Calculated properties

compound, symmetry, theory, bulk modulus B_0 [GPa], measured
wurtzite aluminum phosphide, -, GFN1-xTB (tight binding), 69, AlP (F-43m): bulk modulus 95 GPa
BiRuAl2O6, R3, SevenNet-0 (machine-learned potential), 143, -
GeSi3C, R3m, MACE-MPA-0 (machine-learned potential), 93, -
CoNi2B3, C2/m, PET-OMat-S (machine-learned potential), 269, -
BaSnTi2O6, P4/mmm, DFT-PBEsol, 185, -
Heusler Ru2FeSn, -, DFT-PBEsol, 224, -
Ga4PAs2Sb, Amm2, SevenNet-l3i5+D3(BJ) (machine-learned potential), 65, -
KSbS2, R-3m, DFT (LDA), 51, -
Fe9CoPd2, P4/mmm, EAM (force field), 181, -
Ga6P3As2Sb, P1, MACE-MPA-0+D3(BJ) (machine-learned potential), 76, -
InGaPAs, Pmm2, MACE-MPA-0 (machine-learned potential), 64, -
Ti4CrFe2Co, R3m, SevenNet-0 (machine-learned potential), 201, -